DFT results

DD-r2SCAN run on Si2N2O (Cmc21), Ti on Si's site, net spin 2 μB at charge -2 and 1 μB at charge -3, in a metastable form at charge -2 (remark: one charge is never the lowest (negative U); such values missed their lab check) finished: E_rel (q = -2, from the q = -3 geometry) = 1.20 eV, HR factor, q = -2, starting at the q = -3 geometry = 20, effective phonon energy ħΩ in charge state -2, along the -2/-3 configuration coordinate = 52 meV, E_rel (q = -3, from the q = -2 geometry) = 1.35 eV, HR factor, q = -3, starting at the q = -2 geometry = 20, effective phonon energy ħΩ in charge state -3, along the -2/-3 configuration coordinate = 60 meV
DFT (r2SCAN) run on cubic Sc2O3 (Ia-3), vacancy of O, net spin 0 μB at charge +2 and 1 μB at charge +1 (remark: such values missed their lab check) finished: E_rel (q = +2, from the q = +1 geometry) = 1.06 eV, HR factor, q = +2, starting at the q = +1 geometry = 22, effective phonon energy ħΩ in charge state +2, along the +2/+1 configuration coordinate = 40 meV, E_rel (q = +1, from the q = +2 geometry) = 1.05 eV, HR factor, q = +1, starting at the q = +2 geometry = 22, effective phonon energy ħΩ in charge state +1, along the +2/+1 configuration coordinate = 42 meV
DFT (r2SCAN) run on InGaZnO4 (P2/m), defect pair of a tin-on-gallium substitution and a gallium monovacancy, with its cations ordered, net spin 1 μB at charge -1 and 0 μB at charge -2 (remark: one charge is never the lowest (negative U); such values missed their lab check) finished: E_rel (q = -1, from the q = -2 geometry) = 0.41 eV, HR factor, q = -1, starting at the q = -2 geometry = 8.9, effective phonon energy ħΩ in charge state -1, along the -1/-2 configuration coordinate = 28 meV, E_rel (q = -2, from the q = -1 geometry) = 0.44 eV, HR factor, q = -2, starting at the q = -1 geometry = 9.8, effective phonon energy ħΩ in charge state -2, along the -1/-2 configuration coordinate = 29 meV
DFT (r2SCAN) run on β-SiC, cobalt-on-silicon substitution, net spin 0 μB at charge +1 and 1 μB at charge 0 (remark: such values missed their lab check) finished: E_rel (q = +1, from the q = 0 geometry) = 0.29 eV, HR factor, q = +1, starting at the q = 0 geometry = 4.4, effective phonon energy ħΩ in charge state +1, along the +1/0 configuration coordinate = 57 meV, E_rel (q = 0, from the q = +1 geometry) = 0.31 eV, HR factor, q = 0, starting at the q = +1 geometry = 4.5, effective phonon energy ħΩ in charge state 0, along the +1/0 configuration coordinate = 59 meV